Al1 Fe1 Nb6 (Pm-3); r²SCAN; largest site-resolved magnetic moment 2.44 μ_B; saturation magnetisation μ_0M_s 0.00 T; absolute spin polarisation at the Fermi level 0.00 %; energy by which FM order is favored over the best competing order -72 meV per magnetic atom
Al9 Co1 Ni1 Rb1 (P-6m2), (10-10) slab, nonmagnetic calculation; r²SCAN; surface energy σ 1.1 J/m²
Al5 Cu6 (Cmmm), (112) slab; r²SCAN; surface energy σ 1.1 J/m²
Ca1 Na1 Sc3 Te6 (C2); r2SCAN+rVV10; density 4.82 g/cm^3; cohesive energy 4.33 eV per atom
Ge2 Se5 Tl2 (C2/c); DD-RSH-CAM with spin-orbit coupling; calculated E$_{g}$ 2.3 eV [measured: Ge2 Se5 Tl2 (monoclinic): band gap 2.0 eV]
TaV2C2 (P-3m1), no spin; r²SCAN; density 9.12 g/cm^3; cohesive energy 7.04 eV per atom; DOS at the Fermi level 0.554 per eV per atom
B1 Fe1 Si1 (Cmcm), (130) slab; r²SCAN; surface energy σ 0.8 J/m²
tetradymite-type Sb$_{2}$Te$_{2}$Se; r2SCAN+D4; density 5.70 g/cm^3; decomposition energy ΔE$_{d}$ (compound minus competing phases) 19 meV atom⁻¹
Ag2CdSnS4 (I-42m); r²SCAN; enthalpy of formation -0.5 eV per atom [measured: Ag2CdSnS4 (phase not stated): formation enthalpy -383.3 kJ/mol (298 K)]
O4 Pt1 V1 (I4$_{1}$md); r2SCAN+U+rVV10; density 8.34 g/cm^3; decomposition energy ΔE$_{d}$ (compound minus competing phases) -24 meV atom⁻¹
B1 Mo3 Zn3 (Fd-3m); r²SCAN; enthalpy of formation -0.1 eV per atom
Ag8 Ge3 Hg4 Nb1 S8 Te8 (C2); r2SCAN+rVV10; magnetization M 0.0 Bohr magnetons per atom
In31OsTe16S32 (Cm), (10-1) surface; r2SCAN+rVV10; surface energy σ 0.5 J/m²
Al5 Sb3 Te3 (Pmm2); the study of doping limits (r2SCAN, against HSE06's band edges); n-type pinning energy below the CBM 0.12 eV; p-type dopability limit above the valence band edge -0.03 eV
Ge7 Mg1 Sc16 Se32 (P-43m), (100) slab; r²SCAN (remark: may be polar); surface energy σ 0.6 J/m²
Sc2MoO6 (P321); r²SCAN; density 4.47 g/cm^3; decomposition energy ΔE$_{d}$ (compound minus competing phases) 34 meV atom⁻¹; cohesive energy 6.49 eV per atom
Mo1 Rh3 (Pm-3m); r²SCAN; magnetization M 0.0 Bohr magnetons per atom
Ga1 Li3 Mg4 (R-3m); RPBE; RPBE adsorption energy of H -0.352 eV; CO adsorption energy (RPBE) -0.23 eV; ΔE_H* − ΔE_CO* from RPBE -0.13 eV
Ta3Al2N (P4132), interstitial S; r²SCAN (remark: with the framework broken); E$_{b}$ of one added S atom -3.82 eV
MgCoAl4 (Pmma), (001) surface; r²SCAN; H adsorption energy (r2SCAN) -0.34 eV
O11 Se2 V2 (C2/c); HSE06; ion-clamped dielectric constant 3.49; lowest optical phonon frequency at Γ 54 1/cm; max. Gamma-point phonon frequency (incl. LO/TO splitting) 1165 1/cm
NaHf3N4 (P63/mmc); r²SCAN; average volume per atom 12 Å³/atom
Mn1 Pt5 Sn1 (P4/mmm); r²SCAN; K$_{0}$ 193 GPa
Ag1 Hf4 Pd1 (P4/mmm); r²SCAN; average volume per atom 20 Å³/atom